Within PBEsol ΔSCF on r²SCAN+rVV10 geometries, a C atom (bonded to 2 H and 2 C; one of 2 alike) of intact adsorbed BuSH on Ru(0001), with a quarter layer of O in hcp hollows (2×2) (coverage 0.99 per nm²) (remark: not checked against measurements; the hole is probably overscreened in this small cell) is found to have a core-level C 1s binding-energy shift (relative to C bonded to 2 H and 2 C in gaseous BuSH, 1.52 and 1.53 Å from its heavy neighbours, after adding the adsorbate-free surface's work function) of -0.73 eV. Within PBEsol ΔSCF on r²SCAN+rVV10 geometries, a C atom (in C12H31MoN4; bonded to 3 H and N; one of 4 alike) of reacted Mo(NtBu)2(NMe2)2 (turned into C12H31MoN4 (with H from the slab, on O)) on amorphous SiO2 with 4.1 OH per nm² (coverage 0.34 per nm²) (remark: not checked against measurements; one small patch, and a learned potential made the glass; the surface is metastable, as it has a lower form; other products may be lower) is found to have a core-level C 1s binding-energy shift (relative to C bonded to 3 H and N in gaseous Mo(NtBu)2(NMe2)2) of -0.05 eV. A C atom (in C6H17HfN2; bonded to 2 H, N and C; one of 2 alike) of the adsorbed product of the step O-Hf(NEtMe)3* → O-HfH(NEtMe)2* + MeN=CHMe (earlier: Hf(NEtMe)4 binds at O-H and loses NEtMe as HNEtMe) on hydroxylated m-HfO<sub>2</sub>(-111) slab with 2.3 singly coordinated and 2.3 bridge-bonded OH groups per nm² of surface (surface concentration Γ = 0.76 nm⁻²) was studied in r²SCAN ΔSCF on r²SCAN+rVV10 geometries (remark: not checked against measurements; the product may have lower forms), where its XPS chemical shift of C 1s vs. C bonded to 2 H, N and C in Hf(NEtMe)4(g) equals -0.18 eV, its initial-state part of the C 1s shift (relative to C bonded to 2 H, N and C in gaseous Hf(NEtMe)4) equals 0.52 eV and its final-state (screening) part of the C 1s shift (relative to C bonded to 2 H, N and C in gaseous Hf(NEtMe)4) equals -0.70 eV. Within r²SCAN ΔSCF on r²SCAN+rVV10 geometries, a C atom (bonded to 3 H and Si; one of 3 alike) of intact adsorbed SiMe3Cl on amorphous Al<sub>2</sub>O<sub>3</sub> with 7.2 F atoms/nm² (surface concentration Γ = 0.90 nm⁻²) (remark: not checked against measurements; one small patch, and a learned potential made the glass; the surface is metastable, as it has a lower form) is found to have a ΔE<sub>B</sub>(C 1s) relative to C bound to one Si and 3 H in gaseous (CH3)3SiCl of 0.16 eV, an initial-state part of the C 1s shift (relative to C bonded to 3 H and Si in gaseous SiMe3Cl) of 0.99 eV and a final-state (screening) part of the C 1s shift (relative to C bonded to 3 H and Si in gaseous SiMe3Cl) of -0.83 eV. Within r²SCAN ΔSCF, a N<sub>i</sub>-C<sub>i</sub> pair in diamond cubic elemental silicon (Fd-3m, cubic) (charge -1, atom: C with 3 Si at 1.77 to 1.80 Å, part of the defect) (remark: such values missed their lab check; one k-point can split like atoms by about 0.3 eV) is found to have a C 1s XPS chemical shift vs. C on the Si site (q = 0) of -3.30 eV, an initial-state component of the C 1s XPS chemical shift, referenced to carbon substituting for silicon in the 0 charge state of -3.27 eV and a final-state screening term in ΔE<sub>B</sub>(C 1s) relative to C_Si(q = 0) of -0.03 eV. Within PBEsol ΔSCF on r²SCAN+rVV10 geometries, a C atom (in C2H6N; bonded to 3 H and N; one of 2 alike) of reacted ZrCp(NMe2)3 (split into C9H17N2Zr (on Mo and O) and C2H6N (on Mo)) on Mo(110)-(2×1) with 0.5 ML of O in threefold hollow sites (surface concentration Γ = 0.89 nm⁻²) (remark: not checked against measurements; other products may be lower) is found to have a C 1s binding energy plus the adsorbate-free surface's work function, minus the 1s binding energy of C bonded to 3 H and N in gas-phase ZrCp(NMe2)3 of -0.48 eV.